r2SCAN predicts that interstitial Zn in amorphous Y2O3 (charge +1, Fermi level at mid-gap, mean over cells' lowest sites) (remark: not checked against measurements; a learned potential made the glass; the glass settled further in some cells) has a solution energy relative to bulk Zn of 0.24 eV and an incorporation energy relative to an isolated Zn atom of -1.24 eV.
HSE06 on r2SCAN geometries predicts that an O atom (bonded to 2 In and 1 Ga; to 3 In and 1 Ga without the defect; 3.43 Å from the defect) at an O vacancy holding two H (charge +2; as one H on metal and a hydroxyl; the missing O was bonded to 2 In, 1 Ga and 1 Zn; nearest metals Zn at 1.8 Å, Ga at 1.9 Å, In at 2.8 Å, In at 2.8 Å and In at 3.2 Å) in amorphous In-Ga-Zn oxide (In:Ga:Zn = 3:2:1) (remark: such values missed their lab check; a learned potential made the glass) has an oxygen-17 quadrupolar coupling C_Q of 2.85 MHz.
HSE06 predicts that Ti substituting for Si neighboring interstitial C in 4H-CSi (4H polytype, charge +1, spin 1/2, on the quasi-cubic site of Si, about Cs symmetry, nucleus: C with 4 Si at 1.87 to 1.89 Å, 3.05 Å from the atom with the most spin, mean of 2 alike) (remark: this charge is never the stable one) has a ¹³C isotropic hyperfine parameter a_iso of 10.4 MHz, a dipolar ¹³C hyperfine coupling constant T (A∥ = a_iso + 2T) of 1.89 MHz, a Voronoi atomic spin population ρ of 0.017 electrons, a local s-channel spin population (PAW-sphere projection) of 0.002 electrons and a net p-electron spin within the atom's projector augmented-wave sphere of 0.009 electrons.
PBEsol on HSE06 geometries gives interstitial Ni in alpha-Al2O3 in R-3c (charge +1, spin 1/2, about Ci symmetry, nucleus: Al with 6 O at 1.84 to 1.99 Å, 3.68 Å from the atom with the most spin, mean of 2 alike) (remark: the isotropic part lacks core polarization) an a_iso(²⁷Al) of 5.42 MHz and an axial part b of the aluminum-27 hyperfine interaction (A∥ = A_iso + 2b) of 0.73 MHz.